We ran rev-vdW-DF2 on the elementary step CH₂NH₂* + * → CH₂* + NH₂* on Si-terminated TiSi₂(111) in the C54 phase and found that its C-N distance in the transition state (breaking bond) is 1.98 Å, its magnitude of the transition state's imaginary frequency (rigid slab) is 480 cm-1, its net Bader charge on the adsorbate in the transition state is -1.05 e and its zero-point correction to the forward barrier is -0.14 eV.